DFT results

PdTa2Se5, neutral Pd antisite on the Se site (PdSe) (next to 2 Pd and 2 Ta) in a sheet, 32-atom cell by DFT-PBEsol => thickness between the outermost atoms 4.862 Å, average outward displacement of the defect's nearest neighbors 0.088 Å, largest displacement of a host atom 0.183 Å
Li3N (P6/mmm), (10-10) surface, 12.5 Å film by DFT-PBE => computed E_gap 0.90 eV; vs expt.: bulk Li3N (P6/mmm): band gap = 2.2 eV (300 K)